{"formula": "TMS-functionalized α-cristobalite SiO₂(101) with 2.4 O-TMS and 2.4 OH per nm²", "case": "O atom (in O3; bonded to O, and to Si of the surface) of reacted O3 (turned into CH3O3 (with CH3 from the slab, on Si)), coverage 0.61 per nm²", "xc": "r2SCAN ΔSCF on r2SCAN+rVV10 geometries", "remark": "its lab check passed, but had no case like this; one of several forms of this termination; other products may be lower; less sure, as electrons probably drifted into a level that the hole pulls down", "core-level O 1s binding energy (from the vacuum level of the adsorbate-free surface, calibrated to one measured line) [eV]": 537.68, "core-level O 1s binding-energy shift (relative to the substrate's own line) [eV]": 0.42, "final-state (screening) part of the O 1s shift (relative to the substrate's own line) [eV]": -0.60}